{"compound": "zincblende indium(III) phosphide", "system": "pair made of oxygen substituting for phosphorus and nitrogen substituting for phosphorus (OP–NP), defect charge of -1", "method": "r2SCAN meta-GGA", "P Bader charge (one atom, 5.6 Å from the defect center) [e]": -0.84, "P Bader charge (one atom, 6.1 Å from the defect center) [e]": -0.83, "P Bader charge (one atom, 6.4 Å from the defect center) [e]": -0.83}